Computed values

formula  symmetry  system  theory  result
D019 Ti<sub>3</sub>In  -  -  r2SCAN meta-GGA  atomic volume 18.0 Å^3/atom
Li<sub>3</sub>SbNi<sub>2</sub>O<sub>6</sub>  C2/m  C2/m configuration, 67% heteroatomic pairs  SCAN  magnetization M 0.33 Bohr magnetons per atom
Hg<sub>4</sub>S<sub>2</sub>TeSe  P-4m2  -  GGA-PBEsol  atomic volume 28.5 Å^3/atom
TaSiC<sub>2</sub>  Pm  biaxially strained by -1% in the (001) plane  MACE-MPA-0 (machine-learned potential)  total energy per atom referenced to zero strain 2.364 meV/atom; ⟨σ<sub>∥</sub>⟩ (tension positive) -3.090 GPa
Hf<sub>4</sub>CoIr<sub>3</sub>Sb<sub>4</sub>  P-43m  -  GGA-PBEsol  computed minimum direct energy gap 1.207 eV
SnP<sub>2</sub>S<sub>6</sub>  -  atomically thin sheet, biaxially strained in plane by +4%  PBE+D3  VBM depth below vacuum 6.51 eV
CuMgHBr2  P2/m  -  PBE+U  electron band mass 0.47 m0
Pb2HfTiO6  R3m  +1.5% biaxial strain in the (11-20) plane  PET-OMat-S (machine-learned potential)  atomic volume 13.9 Å^3/atom
TaTiO<sub>4</sub>  Cmmm  -  GGA-PBEsol  D(E) averaged from about 0.2 eV below to about 0.2 eV above E<sub>F</sub> 0.555 states/eV per atom; spin polarization P close to the Fermi level 35.15 %; largest local magnetic moment (spin contribution) 0.394 Bohr magnetons
HfZrNi<sub>2</sub>Sn<sub>2</sub>  R3m  +2% axial strain along [0001] at fixed cross-section  DFT-LDA  directionally averaged hole effective mass (harmonic mean) 0.578 m0; total energy per atom referenced to zero strain 5.198 meV/atom; uniaxial stress (tension positive) 4.777 GPa
Al2NP  P3m1  +1.2% uniaxial strain along [1-100]  PET-OMAD-S (machine-learned potential)  lowest q = 0 optical phonon frequency ν<sub>opt</sub> (minus sign if imaginary) 141.1 cm^-1
CaOsO<sub>2</sub>Se  P4/mmm  P = 6 GPa  GGA-PBE  (V − V<sub>0</sub>)/V<sub>0</sub> -5.515 %